First-principles data

rhombohedral AlLaO3, hydrogen interstitial defect, defect charge of -1
functional: r²SCAN
remark: such values missed their lab check, which had only other elements
initial-state La 3d core-level binding-energy shift relative to the perfect crystal, averaged over 2 atoms 1.9 Å from the defect center: -0.85 eV
initial-state Al 2p core-level binding-energy shift relative to the perfect crystal, averaged over 4 atoms 2.7 Å from the defect center: -0.02 eV
initial-state La 3d core-level binding-energy shift relative to the perfect crystal, averaged over 4 atoms 4.2 Å from the defect center: -0.24 eV
Al 2p XPS binding energy shift from the pristine host (initial-state approximation, one atom 4.7 Å away from the defect center): -0.06 eV

hexagonal La2O3 (space group P-3m1), N on O's site next to a vacancy of O, charge +1, on the O site with 4 La at 2.37 to 2.45 Å and the O site with 6 La at 2.73 Å
functional: r²SCAN
remark: such values missed their lab check, which had only other elements
La 3d XPS binding energy shift from the pristine host (initial-state approximation, one atom 6.3 Å away from the defect center): 0.18 eV